Cu [Fm-3m, no. 225], interstitial N paired with Zn substituting for Cu, 3.16 Å pair in a 108-site cell, 3 host atoms common to both first shells, N–Cu coordination number 6 by r2SCAN meta-GGA (remark: not checked against measurements) => E_bind (> 0 attractive, < 0 repulsive) 0.004 eV